Computed values

We ran PBEsol on HSE06 geometries on Ta_Hf-F_O in HfZrO4 (#7) (polar orthorhombic phase, Hf and Zr in alternate (001) planes, charge -1, spin 1/2, on the O site with 2 Hf and 2 Zr at a mean 2.19 Å, about C1 symmetry, nucleus: Zr with 7 O at 2.04 to 2.31 Å, 3.17 Å from the atom with the most spin) (remark: not checked against measurements; this charge is never the stable one) and found that its ⁹¹Zr quadrupole coupling constant CQ is -24.9 MHz.
When Cl_O-Ca_Zr in m-ZrO2 (charge 0, spin 1/2, on the O site with 3 Zr at a mean 2.09 Å, about C1 symmetry, nucleus: Zr with 7 O at 2.05 to 2.25 Å, 4.5 Å from the atom with the most spin) is calculated with r²SCAN on HSE06 geometries (remark: this charge is never the stable one), the ⁹¹Zr quadrupole coupling constant CQ is -23.8 MHz and the Voronoi spin population of the atom is 0.004 electrons.